First-principles data

1. NaAlGe [P4/nmm], (100) surface, 8.3 Å film: GGA-PBEsol (remark: doubtful) average DOS within approximately ±0.2 eV of the Fermi level 0.118 states/eV per atom
2. TiNbO4 [Cmmm, #65]: WC average DOS within approximately ±0.2 eV of the Fermi level 0.585 states/eV per atom